First-principles data

## otherwise H-covered Si(001)-2×1, band of the Si-Cl stretch of Cl bonded to Si (one mode per cell) at the reacting site before the step Cl* + H* → HCl(g) (with one atom from each of two neighbouring top atoms that aren't dimerised (SiH-Cl and GeH-H); each site atom also has an outer H), 2.4 nm² cell
PBEsol results
remark: not checked against measurements; rough, from few k-points
IR intensity per cell summed over both in-plane directions: 8.6 km/mol

## gaseous MoO(OH)2, name: dihydroxooxomolybdenum
binary-encounter-Bethe (BEB) theory on G0W0 levels//ωB97X-D3(BJ) results
remark: not checked against measurements; a ground state's spin is unsure
peak value of the total electron ionisation cross-section Q_ion: 10.8 Å²
electron energy at the ionization cross section maximum: 88 eV

## Rh(acac)3 adsorbed on Rh(211) precovered with 5.6 NH per nm², 1.78 nm² cell, acac: acetylacetonate
RPBE//rev-vdW-DF2 results
remark: the same calculation in rev-vdW-DF2 missed its lab check on clean surfaces
adsorption energy E_ads (negative = bound): 0.30 eV

## SiHCl3 adsorbed on Ni/Si-terminated NiSi(111) precovered with 1.9 (Cp) per nm², 1.54 nm² cell
rev-vdW-DF2 results
Bader net charge Q_ads: -0.07 e
adsorption-induced work function change: 0.32 eV
highest adsorbate normal-mode frequency (harmonic approximation): 2142 cm^-1

## monoclinic ZrO2, Si_Zr-Ge_Zr associate, charge +1, spin 1/2, about C1 symmetry, nucleus: O with 1 Si at 1.67 Å and 2 Zr at 2.44 to 2.61 Å, 2.14 Å from the atom with the most spin
PBEsol on HSE06 geometries results
isotropic hyperfine parameter a for ¹⁷O: -50.8 MHz
uniaxial hyperfine constant b of the oxygen-17 nucleus (A∥ = a + 2b): -60.1 MHz
¹⁷O nuclear quadrupole coupling e²Qq/h: 6.08 MHz
atomic spin population (Voronoi partitioning): 0.381 electrons

## 4H-SiC, Ge_Si-B_C associate, 4H polytype, charge 0, spin 1/2, on the hexagonal site of Si and the quasi-cubic site of C, about C1 symmetry, nucleus: C with 4 Si at 1.89 to 1.90 Å, 3.04 Å from the atom with the most spin
PBEsol on HSE06 geometries results
A_iso(¹³C): 11.4 MHz
anisotropic ¹³C HFC A_aniso (A∥ = A_iso + 2A_aniso): 9.75 MHz
atomic spin population (Voronoi partitioning): 0.091 electrons

## vapor-phase ligand metathesis of SiBr4 with AlI3 giving SiBr3I and AlBrI2
PBE0-D3(BJ)//ωB97X-D3(BJ) results
remark: not checked against measurements
ΔH of reaction at 298 K: 1.7 kJ/mol

## β-Ga2O3 (C2/m), Be on Ga's site next to Be on Ga's site, charge -1, spin 1/2, on the Ga site with 4 O at a mean 1.84 Å and the Ga site with 4 O at a mean 1.84 Å, about Cs symmetry, nucleus: Ga with 6 O at 1.92 to 2.12 Å, 2.12 Å from the atom with the most spin
HSE06 results
remark: the isotropic part lacks core polarization
principal value of A(⁶⁹Ga) closest to zero: -44.8 MHz
⁶⁹Ga principal hyperfine coupling constant (second largest in magnitude): -45.5 MHz
principal value of A(⁶⁹Ga) with the greatest magnitude: -48.1 MHz